Simulation summary

Calculations on the Al adatom on Al/Ni-terminated CsCl-type NiAl(110) (ideal cut) with r²SCAN (remark: not checked against measurements) yield an effective attempt frequency ν* (Vineyard) for migration along [001] of 18 THz and an absolute value of the imaginary vibrational frequency at the transition state, along [001] of 1.2 THz. Calculations on a single Ru vacancy at the surface of an hcp Ru(101̄1) slab (bulk-truncated surface, most stable termination) with r²SCAN (remark: not checked against measurements; may include the magnetism of the slab's underside; uses lower magnetic states in which it wasn't relaxed) yield an effective attempt frequency ν* (Vineyard) for migration along [010] of 13 THz and an absolute value of the imaginary vibrational frequency at the transition state, along [010] of 1.5 THz.